DFT results

According to GFN1-xTB (tight binding), wurtzite boron monophosphide (P63mc) (+1.6% uniaxial strain along [0001]) has a computed bandgap of 2.4 eV. Experiment gives unstrained BP (phase not stated) a band gap of 2.1 eV (approximate value).